{"formula": "MoO₂Cl₂* dissociation to MoOCl₂* + O* on B/Mo(321) with 16.2 B atoms/nm²", "case": "cell cross-section 1.11 nm^2", "xc": "harmonic transition-state theory on RPBE//rev-vdW-DF2", "remark": "it may split as it lands; the search may have missed a lower arrangement of the layer; may be too fast, as any rise to the separated fragments isn't counted", "log10 of the forward rate constant in s⁻¹ (200 °C)": -1.5, "log10 of the forward rate constant in s⁻¹ (300 °C)": 1.0, "log10 of the forward rate constant in s⁻¹ (400 °C)": 2.8}
{"formula": "the reaction Ru(acac)2(CO)2* → Ru(acac)(CO)2* + acac* on Ru(0001) precovered with 7.5 O per nm²", "case": "1.59 nm² cell, acac: acetylacetonate", "xc": "harmonic transition-state theory on optB88-vdW//rev-vdW-DF2", "remark": "the same calculation in rev-vdW-DF2 missed its lab check on clean surfaces' barriers; only an estimate, as no saddle converged; may be too fast, as any rise to the separated fragments isn't counted", "log10 of the forward rate constant in s⁻¹ (200 °C)": 5.7, "log10 of the forward rate constant in s⁻¹ (300 °C)": 7.1, "log10 of the forward rate constant in s⁻¹ (400 °C)": 8.2}
{"formula": "reaction Ir(EtCp)(cod)* → Ir(cyclo[C(CHCH3)CHCHCHCH])(cod)* + H* on Ir(211) precovered with 7.7 CO per nm²", "case": "1.82 nm² cell, cod: 1,5-cyclooctadiene", "xc": "harmonic transition-state theory on RPBE//rev-vdW-DF2", "remark": "may be too fast, as any rise to the separated fragments isn't counted; the reactant is unbound in this method, so this means little", "log10 of the forward rate constant in s⁻¹ (200 °C)": 1.8, "log10 of the forward rate constant in s⁻¹ (300 °C)": 3.7, "log10 of the forward rate constant in s⁻¹ (400 °C)": 5.1}
{"formula": "reaction Rh(acac)(cod)* → Rh(cod)* + acac* on Rh(111) precovered with 2.5 CH3 per nm²", "case": "1.57 nm² cell, acac: acetylacetonate, cod: 1,5-cyclooctadiene", "xc": "harmonic transition-state theory on r2SCAN+rVV10//rev-vdW-DF2", "remark": "the same calculation in rev-vdW-DF2 missed its lab check on clean surfaces' barriers; the layer rearranges into a higher form than its reference, and a lower one may exist; the search may have missed a lower arrangement of the layer; DFT didn't follow the whole path; the slab's lower magnetic state isn't used; may be too fast, as any rise to the separated fragments isn't counted", "log10 of the forward rate constant in s⁻¹ (200 °C)": 7.4, "log10 of the forward rate constant in s⁻¹ (300 °C)": 8.5, "log10 of the forward rate constant in s⁻¹ (400 °C)": 9.3}
{"formula": "decomposition of SiFI₂* into SiFI* and I* over Si/Ti-terminated TiSi₂(131) in the C54 phase (lattice constants ordered a < b < c)", "xc": "harmonic transition-state theory on optB88-vdW//rev-vdW-DF2", "remark": "the same calculation in rev-vdW-DF2 missed its lab check on barriers", "log10 of the forward rate constant in s⁻¹ (200 °C)": 12.2, "log10 of the forward rate constant in s⁻¹ (300 °C)": 12.3, "log10 of the forward rate constant in s⁻¹ (400 °C)": 12.3, "log10 of the backward rate constant in s⁻¹ (300 °C, per site at unit coverages)": 6.4}
{"formula": "the reaction O3* → O2* + O* on Ni(111)", "xc": "harmonic transition-state theory on rev-vdW-DF2", "remark": "this method missed its lab check on barriers; a stray imaginary mode, so a lower structure may lie near; it probably has a faster way to split; no saddle, as the path falls straight to the products; further bonds break past the saddle", "log10 of the forward rate constant in s⁻¹ (200 °C)": 12.2, "log10 of the forward rate constant in s⁻¹ (300 °C)": 12.2, "log10 of the forward rate constant in s⁻¹ (400 °C)": 12.2}
{"formula": "the reaction CH3N* → CH2N* + H* on Al/Ru-terminated RuAl(110)", "xc": "harmonic transition-state theory on RPBE//rev-vdW-DF2", "log10 of the forward rate constant in s⁻¹ (200 °C)": 9.1, "log10 of the forward rate constant in s⁻¹ (300 °C)": 9.7, "log10 of the forward rate constant in s⁻¹ (400 °C)": 10.1, "log10 of the backward rate constant in s⁻¹ (300 °C, per site at unit coverages)": 8.2}
{"formula": "loss of CO from adsorbed Co(CO)₄, giving Co(CO)₃* and CO*, on Si-terminated CoSi₂(111) already carrying 3.6 CO per nm²", "case": "cell cross-section 1.12 nm^2", "xc": "harmonic transition-state theory on RPBE//rev-vdW-DF2", "remark": "the barrier may be far too high, as the top wasn't joined to the reactant; no saddle, as the path falls straight to the products; may be too fast, as any rise to the separated fragments isn't counted", "log10 of the forward rate constant in s⁻¹ (200 °C)": 6.2, "log10 of the forward rate constant in s⁻¹ (300 °C)": 7.5, "log10 of the forward rate constant in s⁻¹ (400 °C)": 8.3, "log10 of the reaction probability per collision from the gas (300 °C, if the layer doesn't block it)": -10.9}
{"formula": "the reaction Hf(NH2)F* → Hf(HF)(NH)* on Hf/N-terminated HfN(100)", "xc": "harmonic transition-state theory on rev-vdW-DF2", "remark": "this method missed its lab check on barriers; the path's real top is probably higher; probably too high; only an estimate, as no saddle converged; a reactant or product has no intact minimum", "log10 of the forward rate constant in s⁻¹ (200 °C)": -14.8, "log10 of the forward rate constant in s⁻¹ (300 °C)": -9.6, "log10 of the forward rate constant in s⁻¹ (400 °C)": -5.9}
{"formula": "cleavage of chlorine from surface-bound AlClF₂, with AlF₂ and Cl both staying adsorbed, on Ni₂Al₃(101̄1) terminated by aluminum", "xc": "harmonic transition-state theory on r2SCAN+rVV10//rev-vdW-DF2", "remark": "the same calculation in rev-vdW-DF2 missed its lab check on barriers", "log10 of the forward rate constant in s⁻¹ (200 °C)": 7.4, "log10 of the forward rate constant in s⁻¹ (300 °C)": 8.4, "log10 of the forward rate constant in s⁻¹ (400 °C)": 9.2, "log10 of the backward rate constant in s⁻¹ (300 °C, per site at unit coverages)": 10.3, "log10 of the reaction probability per collision from the gas (300 °C)": 0.0}
{"formula": "SiHBr₃* → SiHBr₂* + Br* on the Mo/Si-terminated (110) surface of tetragonal MoSi₂", "xc": "harmonic transition-state theory on rev-vdW-DF2", "remark": "this method missed its lab check on barriers; it probably has a faster way to split; the saddle is mainly another motion than the bond's breaking; further bonds break past the saddle", "log10 of the forward rate constant in s⁻¹ (200 °C)": 10.3, "log10 of the forward rate constant in s⁻¹ (300 °C)": 10.8, "log10 of the forward rate constant in s⁻¹ (400 °C)": 11.1, "log10 of the backward rate constant in s⁻¹ (300 °C, per site at unit coverages)": 6.6, "log10 of the reaction probability per collision from the gas (300 °C)": 0.0}
{"formula": "Br loss from MoBr₄* to give MoBr₃* and Br* on the Si-terminated (110) facet of Mo₃Si already carrying 8.9 Si adatoms per nm²", "case": "cell cross-section 1.35 nm^2", "xc": "harmonic transition-state theory on RPBE//rev-vdW-DF2", "remark": "an adsorbed state may be short-lived; the saddle has no imaginary mode on a rigid slab; may be too fast, as any rise to the separated fragments isn't counted", "log10 of the forward rate constant in s⁻¹ (200 °C)": 12.2, "log10 of the forward rate constant in s⁻¹ (300 °C)": 12.2, "log10 of the forward rate constant in s⁻¹ (400 °C)": 12.2}
{"formula": "on-surface decomposition of Al(CH₃CH(CH₂)CH₃)3I* to Al(CH₃CH(CH₂)CH₃)3* and I* on D0₂₃ ZrAl₃(110) with Al termination", "xc": "harmonic transition-state theory on optB88-vdW//rev-vdW-DF2", "remark": "the same calculation in rev-vdW-DF2 missed its lab check on barriers; an adsorbate has partly split; a reactant or product has no intact minimum", "log10 of the forward rate constant in s⁻¹ (200 °C)": 6.3, "log10 of the forward rate constant in s⁻¹ (300 °C)": 7.3, "log10 of the forward rate constant in s⁻¹ (400 °C)": 8.0}
{"formula": "reaction Cu(CF3C(O)CC(CF3)O)(vtms)* → Cu(vtms)* + CF3C(O)CC(CF3)O* on Al/Cu-terminated θ-CuAl2(101)", "case": "vtms: vinyltrimethylsilane, SiC5H12", "xc": "harmonic transition-state theory on rev-vdW-DF2", "remark": "this method missed its lab check on barriers; a bond is so stretched that an adsorbate may be little more than its pieces; the saddle has no imaginary mode on a rigid slab", "log10 of the forward rate constant in s⁻¹ (200 °C)": 11.8, "log10 of the forward rate constant in s⁻¹ (300 °C)": 11.8, "log10 of the forward rate constant in s⁻¹ (400 °C)": 11.9}
{"formula": "reaction Al(hfac)Cl2* → AlCl2* + hfac* on Al/Cu-terminated η2-CuAl(001) (axes b < c < a)", "case": "hfac: hexafluoroacetylacetonate", "xc": "harmonic transition-state theory on r2SCAN+rVV10//rev-vdW-DF2", "remark": "the same calculation in rev-vdW-DF2 missed its lab check on barriers", "log10 of the forward rate constant in s⁻¹ (200 °C)": -3.7, "log10 of the forward rate constant in s⁻¹ (300 °C)": -0.7, "log10 of the forward rate constant in s⁻¹ (400 °C)": 1.5, "log10 of the backward rate constant in s⁻¹ (300 °C, per site at unit coverages)": 6.9, "log10 of the reaction probability per collision from the gas (300 °C)": 0.0}
{"formula": "the reaction Ni(CH2CHCH2)(Cp)* → Ni(Cp)* + CH2CHCH2* on Ni/Si-terminated NiSi(111) precovered with 2.6 Si per nm²", "case": "1.16 nm² cell", "xc": "harmonic transition-state theory on RPBE//rev-vdW-DF2", "remark": "may be too fast, as any rise to the separated fragments isn't counted", "log10 of the forward rate constant in s⁻¹ (200 °C)": 8.3, "log10 of the forward rate constant in s⁻¹ (300 °C)": 9.2, "log10 of the forward rate constant in s⁻¹ (400 °C)": 9.8}
{"formula": "surface reaction Al(CH₃)₂Cl(ads) → Al(CH₃)₂(ads) + Cl(ads) on Al/Ni-terminated NiAl(110) initially covered with CH₃ at 7.5 per nm²", "case": "cell cross-section 0.94 nm^2", "xc": "harmonic transition-state theory on optB88-vdW//rev-vdW-DF2", "remark": "the same calculation in rev-vdW-DF2 missed its lab check on clean surfaces' barriers; an adsorbed state may be short-lived; the layer has a lower arrangement that the search missed; the barrier may be far too high, as the path may not begin at the reactant's lowest pose; the layer rearranges into a higher form than its reference, and a lower one may exist", "log10 of the forward rate constant in s⁻¹ (200 °C)": 0.2, "log10 of the forward rate constant in s⁻¹ (300 °C)": 1.9, "log10 of the forward rate constant in s⁻¹ (400 °C)": 3.1}